## bixbyite indium oxide, Mo_In, In position of site symmetry C2, defect charge +3
DFT-r2SCAN results
Mo-O bond length (4 nearest O atoms): 1.85 Å
harmonic molybdenum–oxygen stretch constant for the 4 closest oxygen atoms: 15.2 eV/Å²
Mo–O distance (5th to 6th nearest O atoms): 2.17 Å
Mo–O stretching force constant for the 5th to 6th nearest O atoms: 0.5 eV/Å²